First-principles data

* TaSi3C4 (space group P3m1): LDA E_form -0.05 eV atom⁻¹
* Hf2VTiN4 (space group I4/mmm): PBEsol (remark: not the ground state) E_form -1.65 eV atom⁻¹
* rock-salt BP: PBEsol E_form 0.54 eV atom⁻¹ [observed: BP (phase not stated): formation enthalpy -27.6 kcal/mol (298 K, crystalline, fluorine bomb calorimetry)]
* ScInN2 (space group R-3m): LDA E_form -1.12 eV atom⁻¹
* MoZrN2 (space group P4/nmm): r²SCAN E_form -1.05 eV atom⁻¹
* periclase (MgO): r2SCAN+D3(BJ) E_form -3.11 eV atom⁻¹ [observed: formation enthalpy -143.84 kcal/mol (fcc, 298 K)]
* rock-salt HfC (space group Fm-3m): PBE E_form -1.01 eV atom⁻¹ [observed: formation enthalpy -52.3 kcal/mol (298 K)]
* Nb2WCN2 (space group P3m1): PBE E_form -0.78 eV atom⁻¹
* TiMoC (space group R3m): PBEsol E_form -0.47 eV atom⁻¹
* VNbCS (space group R3m): PBE E_form -0.75 eV atom⁻¹
* CdSe (space group P6_3/mmc): PBE E_form -0.45 eV atom⁻¹ [observed: CdSe (P63mc): formation enthalpy -136 kJ/mol]
* LiNiBC (space group P4/nmm): r²SCAN E_form 0.47 eV atom⁻¹
* VMoC (space group I-4m2): PET-MAD-S 1.6 (machine-learned potential) E_form -0.28 eV atom⁻¹
* TiHfCAs (space group P3m1): revTPSS E_form -0.85 eV atom⁻¹
* Ti2CuAl (space group I4/mmm): LDA (remark: doubtful: it includes the strain energy of another functional's geometry) E_form -0.28 eV atom⁻¹
* Ni3O (space group P6_322): PBE (remark: doubtful) E_form -0.05 eV atom⁻¹
* Mo2CSi (space group Pmm2): PBE E_form -0.02 eV atom⁻¹
* Al3NP2 (space group Imm2): PBEsol E_form -0.73 eV atom⁻¹
* NbRuSi (space group F-43m): PBEsol E_form -0.33 eV atom⁻¹
* Ti2CSn MAX phase: r²SCAN E_form -0.84 eV atom⁻¹
* CaTa2O6 (space group P-31m): r²SCAN E_form -3.27 eV atom⁻¹
* MoVC2 (space group R3m): PET-MAD-S 1.6 (machine-learned potential) E_form 0.17 eV atom⁻¹
* TaMo2CN2 (space group P-6m2): PBEsol E_form -0.73 eV atom⁻¹
* W5Nb3 (space group R32): r²SCAN E_form 0.09 eV atom⁻¹